First-principles data

An O atom (in BClHO; bonded to H and B; accepting an H bond from O, donating an H bond to O) of the adsorbed product of the step O-BCl2* + H2O → O-BCl(OH)* + HCl (earlier: BCl3 binds at O-H and loses Cl as HCl) on α-cristobalite SiO2(101) slab with single (Q3) silanols at a coverage of 4.9 nm⁻² (θ = 0.61 nm⁻²) was studied in r²SCAN+rVV10 (remark: the product may have lower forms), where its O–H bond length equals 0.98 Å, its O–B bond length equals 1.35 Å, its H···A hydrogen-bond length (accepted from O) equals 2.04 Å, its H-to-acceptor separation in the H bond donated to oxygen equals 1.89 Å and its height along the surface normal, measured from the adsorbate-free slab's topmost heavy atom equals 1.3 Å.